DFT results

model native oxide of Cu: Cu₂O(100), bridging OH coverage 5.6 per nm², reaction butanal → butanal* (bound by its C and its O, with one of the surface's OH pulled off it and onto the C), A = 1.43 nm², P = 10 Pa
functional: transition-state theory on HSE06-D3(BJ)//r²SCAN+rVV10
remark: r2SCAN+rVV10 missed its lab check on sticking probabilities; the product can fall back, so it assumes a further step that takes 1 s
log10 of the net rate per site in s⁻¹, ignoring competing reactions (150 °C): -5.4
log10 of the net rate per site in s⁻¹, ignoring competing reactions (250 °C): -6.6
log10 of the net rate per site in s⁻¹, ignoring competing reactions (350 °C): -7.8
log10 of the net rate per site in s⁻¹, ignoring competing reactions (450 °C): -8.8